PET-OMat-S (machine-learned potential) gives chlorine at the tellurium position (Cl<sub>Te</sub>) in 2H-tungsten(IV) telluride (on 1 of 16 sublattice sites) (remark: doubtful: it includes the strain energy of another functional's geometry) a substitution energy of 0.2 eV.
PET-OMat-S (machine-learned potential) predicts that bromine at the tellurium position (Br<sub>Te</sub>) (7-fold site) in CuAu<sub>2</sub>Te<sub>4</sub> (C2/m, no. 12) (on 1 of 16 sublattice sites) has a substitution energy of -0.2 eV.